1. diamond cubic Si (Fd-3m), Au on Si's site next to C on Si's site, charge -1, spin 1, about C3v symmetry, nucleus: Au with 1 C at 2.26 Å and 3 Si at 2.46 to 2.47 Å, part of the defect and with the most spin: r2SCAN on HSE06 geometries (remark: transition-metal guests' couplings missed their lab check; the orbital term is left out, and may be large) ¹⁹⁷Au Fermi contact term a_iso -45.8 MHz, gold-197 anisotropic hf parameter b (A∥ = a + 2b) -7.48 MHz
2. amorphous InGaZnO4 (cooled at 270 K/ps), In atom (bonded to 6 O; 3.80 Å from the defect) at an O vacancy (charge 0; the missing O was bonded to 1 In, 2 Ga and 1 Zn; nearest metals In at 1.2 Å, Ga at 1.7 Å, Ga at 2.3 Å, Zn at 2.6 Å and In at 3.6 Å): LAK on r2SCAN geometries (remark: such values missed their lab check, which had only other elements; a learned potential made the glass) ¹¹⁵In NMR quadrupolar coupling parameter C_Q -190 MHz
3. a-SiO2 functionalized with OH at 4.1 groups/nm², C atom (in a molecule with no bond to the surface; bonded to 2 H and 2 C; one of 2 alike) of intact adsorbed 3-hexyne, adsorbed at a surface density of 0.69 × 10¹⁴ per cm²: r2SCAN ΔSCF on r2SCAN+rVV10 geometries (remark: not checked against measurements; one small patch, and a learned potential made the glass; the surface is metastable, as it has a lower form) core-level C 1s binding-energy shift (relative to C bonded to 2 H and 2 C in gaseous hexyne) -0.14 eV, initial-state part of the C 1s shift (relative to C bonded to 2 H and 2 C in gaseous hexyne) 0.68 eV, final-state (screening) part of the C 1s shift (relative to C bonded to 2 H and 2 C in gaseous hexyne) -0.82 eV
4. gas-phase ion-pair dissociation e⁻ + SF5Cl → SF5⁺ + Cl⁻ + e⁻: B2GP-PLYP-D3(BJ)//ωB97X-D3(BJ) (remark: not checked against measurements) thermochemical threshold Eth(0 K) 8.53 eV